Computed values

A (11-20) film of CaNiSi2 (about 8 Å thick (on the ordered crystal's own axes), with Sr for the outermost Ca) was studied in hybrid DFT (HSE06), where its work function equals 3.40 eV.
Within DFT (PBEsol), a film with its surfaces parallel to the (100) planes of Hf2IrSi2 (about 8 Å thick (on the ordered crystal's own axes), with Ni for the outermost Ir) is found to have a work function of 4.13 eV.
Within DFT (LDA), purple plague (AuAl2) (Fm-3m) is found to have a density of states within about 0.4 eV of the Fermi level of 0.292 states/eV per atom.
The (1 0 0) facet of NaLiSeO4 (I-4, No. 82) (10.5 Å film) was studied in TASK, where its electron affinity equals 1.73 eV.
AlGaS3 (Cc, No. 9) was studied in vdW-DF-cx (remark: doubtful: it includes the strain energy of another functional's geometry), where its formation energy equals -0.93 eV per atom.
Within hybrid DFT (HSE06), the (0001) facet of MnNi3 (P63/mmc, No. 194) (8.1 Å film) is found to have a work function of 4.05 eV.
The (1 1 0) facet of SrCaMgAsSb (Cmc21, No. 36) (8.7 Å film) was studied in DFT (r2SCAN), where its electron affinity equals 2.06 eV.
Within DFT (r2SCAN), a neutral hafnium vacancy defect (Vac(Hf)) in HfTa5N6 (P-3m1, No. 164) (48-atom cell) is found to have a mean outward shift of the defect site's first shell of neighbours of 0.016 Å and a largest shift of a host atom of 0.202 Å.
Within WC, the (1 0 0) facet of Fe4ZnGa (C2/m, No. 12) (14.0 Å film) (remark: doubtful: it includes the strain energy of another functional's geometry) is found to have a surface energy of 2.96 J/m².
A neutral gallium vacancy defect (Vac(Ga)) in GaAl5As2Sb4 (P3m1, No. 156) (48-atom cell, from the pure elements) was studied in DFT (r2SCAN) (remark: doubtful), where its formation energy equals 2.34 eV.
FrYPo2 (P63/mmc) was studied in hybrid DFT (HSE06), where its calculated widest gap near the Fermi level equals 1.805 eV and its calculated gap between filled and empty levels equals 1.805 eV.
Within N12, nickel replacing iridium (Ni(Ir)) in Hf2MnIr (P4/mmm, No. 123) (1 in 8) (remark: doubtful: it includes the strain energy of another functional's geometry) is found to have a substitution energy of 0.98 eV.
A film with its surfaces parallel to the (110) planes of Pd2AgGa (about 8 Å thick, with Cu for the outermost Ag) was studied in DFT (PBEsol) (remark: doubtful), where its density of states within about 0.2 eV of the Fermi level equals 0.364 states/eV per atom.
The (110) surface of ScZr2Bi (Cmcm) (8.3 Å film) was studied in SG4, where its work function equals 3.38 eV.
A neutral Ti vacancy in TiTaO4 (P21/c) (36-atom cell) was studied in HISS, where its net spin moment of the cell equals 2 μB.
Tellurium replacing selenium (Te(Se)) in Sb3Se2 (R-3m, No. 166) (1 in 14) was studied in HISS, where its density of states within about 0.4 eV of the Fermi level equals 0.416 states/eV per atom.
A neutral scandium vacancy defect (Vac(Sc)) in ScTaFe4 (F-43m, No. 216) (24-atom cell, from the pure elements) was studied in DFT (PBEsol), where its formation energy equals 3.31 eV.
CuNi5Sb2 (I4/mmm) was studied in MACE-MPA-0 (machine-learned potential), where its formation energy equals -0.10 eV per atom.
N substituting for C in Zr4RuAlC2 (P-6m2) (1 in 8) was studied in DFT (r2SCAN), where its lattice constant a equals 3.270 Å, its lattice constant c equals 14.14 Å, its mean distance from the doped site to its 6 nearest neighbours equals 2.294 Å and its change in volume per atom equals -0.553 %.
Within SevenNet-0 (machine-learned potential), AlIn3O6 (Imm2, No. 44) is found to have a volume of 13.3 Å³ per atom.
MgAl2Se4 (I-4, No. 82) was studied in DD-r2SCANH, where its calculated widest gap near the Fermi level equals 4.488 eV and its calculated gap between filled and empty levels equals 4.488 eV.
The (0 1 0) facet of AgSnCrSe3 (Cmcm, No. 63) (14.4 Å film) was studied in DFT (r2SCAN), where its work function equals 4.72 eV.
The (100) surface of GeSiCSn (Pmm2) (16.2 Å film) was studied in MS1, where its work function equals 4.76 eV.
A neutral H interstitial in BaP2O4H4 (Ccce) (44-atom cell) was studied in DD-RSH-CAM, where its calculated gap between filled and empty levels equals 4.085 eV, its net spin moment of the cell equals 1 μB and its largest spin moment on one atom equals 0.106 μB.